Computed values

Ca4AuSb3 (P21/c) by r2SCAN => density 4.60 g/cm³, energy above competing phases 60 meV/atom, cohesive energy 3.48 eV/atom